Pb2Si3CGe4 (Cm); RPBE; density of states within about 0.4 eV of the Fermi level 0.305 states/eV per atom
GeBi2Te4 (R3m); r2SCAN+rVV10; energy of formation -0.19 eV/atom; vs experimental value: GeBi2Te4 (R-3m): formation enthalpy -114 kJ/mol
Si2CGe (P63mc), boron on the carbon site, 1-in-8 replacement; PET-OMAD-S (machine-learned potential); substitution energy -0.97 eV
Cd2P3I (C2/c), (001) surface, 14.7 Å film; PBEsol; surface energy 0.74 J/m2
In4GaAs2Bi3 (I-4m2), (100) facet, slab thickness = 4.6 Å; LDA (remark: doubtful: it includes the strain energy of another functional's geometry); surface energy 0.40 J/m2
Al3BAs4 (P-43m); PBE; calculated band gap 0.53 eV
epsilon-Cu3Sn (Pmmn), (100) facet, slab thickness = 4.3 Å; PBE; work function 4.44 eV
LaSiGeTaO8 (I-4m2); PBEsol (remark: doubtful); mean distance from Ge to its 4 nearest neighbours 1.767 Å
Nb3B2 (P4/mbm), (100) facet, slab thickness = 9.3 Å; PBEsol; work function 3.95 eV; vs experimental value: Nb3B2 (P4/mbm): work function 3.3 eV (thermionic emission)
elpasolite Cs2NaScF6; LDA; energy of formation -3.56 eV/atom
HfSnGe2O8 (I-4); MACE-MPA-0 (machine-learned potential); bulk modulus 197 GPa
Hf4Sn2SiGeO16 (P-4m2); PBE; density 7.316 g/cm³; mean distance to the nearest neighbour 1.876 Å; lattice constant a 6.758 Å; lattice constant c 6.501 Å; mean distance from Si to its 4 nearest neighbours 1.662 Å; mean distance from Ge to its 4 nearest neighbours 1.775 Å
InGaS3 (Cm), Ti substituting for Ga, 25% Ti; PBE; lattice constant a 13.07 Å; lattice constant b 3.893 Å; lattice constant c 5.612 Å; mean distance from the doped site to its 4 nearest neighbours 2.345 Å; change in volume per atom 1.905 %
Cs2SiAsP (Ima2); PBE+D3(BJ) (remark: doubtful: it includes the strain energy of another functional's geometry); energy of formation -0.46 eV/atom
FeB-type titanium monosilicide, (100) facet, slab thickness = 13.1 Å; PW91 (remark: doubtful: it includes the strain energy of another functional's geometry); surface energy 2.40 J/m2
TiW (Cmmm), (010) surface, 11.4 Å film; PBE; work function 4.56 eV
ordered NiCl1.5Br0.5 (C2/m), nanosheet, number of layers: 2; r2SCAN+rVV10; ionization energy 6.89 eV
Sr2LaTaAs4 (C2/m); r2SCAN (remark: doubtful: it includes the strain energy of another functional's geometry); energy of formation -1.18 eV/atom
HfNiGe2 (Pmn21), (100) facet, slab thickness = 7.8 Å; PBE; work function 4.16 eV
InGaTe2 (R-3m); LDA; density of states within about 0.4 eV of the Fermi level 0.406 states/eV per atom
In2GaP3 (I-4m2), (100) facet, slab thickness = 4.0 Å; GLLB-SC; calculated smallest direct gap 2.536 eV
Na3AgTa2Sb2O12 (R3); SevenNet-0 (machine-learned potential); bulk modulus 147 GPa
fcc nickel, (001) facet, slab thickness = 5.3 Å; PBEsol; work function 4.99 eV; vs experimental value: work function 5.22 eV ((001) face)
Ba6N2AsP (Fm-3m); r2SCAN; energy of formation -0.91 eV/atom
PbCdTe2 (R-3m), (10-10) surface, 3.9 Å film; PBE; ionization energy 4.21 eV
Si4Ge3C (R3m), antimony on the silicon site (site 2 of 2), 1-in-16 doping, with +3% equibiaxial strain parallel to (111); PBE; density of states within about 0.4 eV of the Fermi level 0.135 states/eV per atom
ordered In0.5Al0.5N (P3m1); r2SCAN; calculated band gap 1.03 eV; vs experimental value: In0.5Al0.5N (alloy, wurtzite, P63mc): optical gap 2.56 eV (film, sputtered on sapphire, degenerate n-type 10^20-10^21 cm-3, Burstein-Moss shifted)
4H-SiC (P63mc), (10-10) surface, 8.0 Å film, hydrogen-capped; PBE+D4; electron affinity 2.05 eV
alpha-sodium disulfide; PET-MAD-S 1.6 (machine-learned potential); energy of formation -1.03 eV/atom; vs experimental value: formation enthalpy -412.1 kJ/mol for Na2S2, or -1.068 eV/atom
Ag6AsPS6 (R3); PET-OMat-S (machine-learned potential) (remark: doubtful: it relaxed to a cell whose proportions differ from the given one's by over 8%); energy of formation -0.11 eV/atom
ZrTiSi2 (Pmn21); SevenNet-l3i5 (machine-learned potential); energy of formation -0.84 eV/atom
CuSnO2 (P4mm), nanosheet, 1 ML; PBEsol+D3 (remark: doubtful: it includes the strain energy of another functional's geometry); energy of formation -0.72 eV/atom